DFT results

Formula & Symmetry & Functional & Volume [A^3/atom] \\
\hline
hexagonal BiTh$_{3}$N$_{3}$ & P6$_{3}$mc, no. 186 & PBE & 21 \\
tetragonal ErOBr & P4/nmm, no. 129 & PBE & 23 \\
tetragonal Sc$_{2}$Ni$_{3}$Al$_{4}$Si$_{6}$ & I4/mmm, no. 139 & PBE & 15 \\
monoclinic NaLiSr$_{2}$F$_{6}$ & P2$_{1}$/c, no. 14 & r²SCAN & 13 \\
tetragonal VNF & P4$_{2}$/m, no. 84 & PBE & 11 \\
orthorhombic K$_{2}$NaCuGe$_{4}$ & Pmmn, no. 59 & PBE & 29 \\
NaMoO2 & R-3m & r²SCAN & 11 \\
hexagonal GdRe$_{3}$B$_{2}$ & P6/mmm, no. 191 & r²SCAN & 14 \\